At the PET-OMAD-S (machine-learned potential) level, NaLiS2 in #194 (under uniaxial strain of -1.6% in the [1-100] direction) shows an E_strain of 0.668 meV/atom and a uniaxial stress (tension positive) of -0.702 GPa.
According to DFT (PBEsol), NbP in I41md (-1% uniaxial strain along [110]) has an E_strain of 1.951 meV/atom and a uniaxial stress (tension positive) of -3.825 GPa.
According to PET-OMAD-S (machine-learned potential), Ti3Ta2Nb3C4 in #156 ((0001) in-plane biaxial strain of +3.6%) has an E_strain of 39.53 meV/atom and an avg. in-plane stress (+ = tension) of 12.62 GPa.
According to SevenNet-0 (machine-learned potential), 15R-zinc sulphide in #160 (under uniaxial strain of +0.5% in the [1-100] direction) has an E_strain of 0.136 meV/atom and a uniaxial stress (tension positive) of 0.429 GPa.
According to MACE-MPA-0 (machine-learned potential), Sn3PbSe2Te2 in I4/mmm (+1.5% biaxial strain in the (001) plane) has an E_strain of 4.382 meV/atom and an avg. in-plane stress (+ = tension) of 1.454 GPa.
According to Stillinger-Weber (force field), ZnHgSeTe in Pmm2 (+4.5% biaxial strain in the (001) plane, other dimensions held) has an E_strain of 38.37 meV/atom and an avg. in-plane stress (+ = tension) of 4.527 GPa.
According to rVV10, Ge2SSe in #31 (sheared by +2.4% between the [100] and [001] axes) has an E_strain of 1.430 meV/atom and a shear stress component of 0.815 GPa.
At the PET-OMat-S (machine-learned potential) level, K2ClBr in #166 ((0001) in-plane biaxial strain of +0.75%) shows an E_strain of 0.291 meV/atom and an avg. in-plane stress (+ = tension) of 0.176 GPa.